Simulation summary

Formula, Symmetry, Theory, Result
Ta2Ru5P, Pbam, r2SCAN, mean Bader basin volume (Ta) 12.0 Å³; mean Bader basin volume (Ru) 15.2 Å³; mean Bader basin volume (P) 13.4 Å³
Mn2CoO6, C2/m, r2SCAN+U+rVV10, elastic constant (C44) 72.3 GPa; elastic constant (C55) 89.9 GPa; elastic constant (C66) 72.9 GPa; elastic constant (C15) 68.8 GPa; elastic constant (C25) 27.1 GPa; elastic constant (C35) 84.6 GPa
Li12Na3RbSi4O16, I4/m, HSE06, computed band gap 6.59 eV
Ga5Ir6Ti, Immm, r2SCAN, absorption of a small sphere in water (400 to 700 nm) 12 μm²/μm³; absorption of a small sphere in water (700 to 1350 nm) 4.4 μm²/μm³
RhCo3Te8, C2/m, r2SCAN+rVV10, energy of formation -0.23 eV/atom
RuMn4Cr, C2, r2SCAN, nearest neighbours (Mn–Mn) 2.42 Å; nearest neighbours (Cr–Mn) 2.61 Å; nearest neighbours (Mn–Ru) 2.63 Å
C4H8K2N4NiO10, P21/c, r2SCAN+U+rVV10, nearest neighbours (O–H) 0.98 Å; nearest neighbours (C–O) 1.25 Å; nearest neighbours (C–N) 1.31 Å; nearest neighbours (Ni–N) 1.87 Å; nearest neighbours (K–O) 2.65 Å
BiPbFrCl6, P312, r2SCAN+rVV10, nearest neighbours (Bi–Cl) 2.72 Å; nearest neighbours (Pb–Cl) 2.89 Å; nearest neighbours (Fr–Cl) 3.51 Å
LuLa2S3, P-3m1, r2SCAN, field gradient Vzz (La) -3.41 ×10²¹ V/m²; field gradient's asymmetry (La) 0.00; quadrupole coupling size (La) 17.0 MHz; highest NQR line (La) 3.64 MHz; field gradient Vzz (Lu) 2.15 ×10²¹ V/m²; field gradient's asymmetry (Lu) 0.00
Ga4RuCo3, Pmmm, r2SCAN, field gradient Vzz (Ru) -1.49 ×10²¹ V/m²; field gradient's asymmetry (Ru) 0.46; quadrupole coupling size (Ru) 16.6 MHz; highest NQR line (Ru) 4.78 MHz
Zr10In3Sb3, P-62m, r2SCAN, states at the Fermi level 0.48 per eV per atom
AlBa5At5, C2/m, r2SCAN+rVV10, "electrons per atom (filled shells, Ba 5p) 5.9; band centre from the Fermi level (filled shells, Ba 5p) -14.82 eV; electrons per atom (filled shells, Al 3p) 3.9; band centre from the Fermi level (filled shells, Al 3p) -0.34 eV; electrons per atom (filled shells, At 6p) 5.7; band centre from the Fermi level (filled shells, At 6p) -4.51 eV"
Yb2LiCl5, C2/c, r2SCAN, electron mass (at 12° from the normal to the ab plane) 0.37 m_e; electron mass (along b) 0.39 m_e; electron mass (at 12° from a) 0.41 m_e
Rh3TeBr7, P3m1, r2SCAN+rVV10, hole mass (in the ab plane) 4.8 m_e; hole mass (along c) 7.3 m_e
Tb4RhCd, F-43m, r2SCAN, reflectance (450 nm) 58 %; reflectance (550 nm) 55 %; reflectance (633 nm) 51 %; reflectance (650 nm) 51 %
Ti5As3N, P63/mcm, r2SCAN, "electrons per atom (filled shells, N 2p) 4.1; band centre from the Fermi level (filled shells, N 2p) -5.10 eV"
Y3Pd4As4, Immm, r2SCAN, mean interband ε2 from 800 to 2500 nm 19
ZrMnBa2Te5, Cmc21, r2SCAN+rVV10, net moment 0.00 μB/atom
KVS2O8, R-3, r2SCAN+U, electron density of states mass 5.2 m_e; effective density of conduction states at 300 K 3e+20 per cm³; distance to the next conduction band of its spin 1.99 eV; distance to the conduction bottom of the other spin 1.31 eV; hole mass 6.1 m_e; hole density of states mass 8.9 m_e
Al3RhLa3Si2, P-62m, r2SCAN, wavelength (dip in reflectance) 430 nm; reflectance (dip in reflectance) 50 %
CuNi4W, C2/m, r2SCAN, net spin moment (with spin-orbit coupling) 0.59 μB per formula unit
Ca12Zn5In, Immm, r2SCAN, net moment 0.01 μB/atom
Au6PtMn, C2/m, r2SCAN, states at the Fermi level 0.33 per eV per atom
Ga3PtSc2, P3m1, r2SCAN, mean Bader charge (Sc) 1.58 e; mean Bader charge (Pt) -1.87 e; mean Bader charge (Ga) -0.43 e